| formula | space group | method | remark | energy of mixing from LiHf2N3 and LiZr2N3 in the P-3m1 structure [meV/atom] |
|---|---|---|---|---|
| Li2HfZr3N6 | Cm | HSE | doubtful: it includes the strain energy of another functional's geometry | 0.972 |